According to LDA, trigonal HfSiC2 (No. 156) (remark: without LO-TO splitting) has an ω_max(Γ) of 794 1/cm.
According to PBEsol, rhombohedral cesium yttrium telluride CsYTe2 (No. 166) has a mh* (harmonic average over directions) of 0.322 m_e, a modulus of rigidity (Hill average) of 17.29 GPa, a VRH Young's modulus of 43.43 GPa, a C11 of 51.32 GPa and a C12 of 14.67 GPa.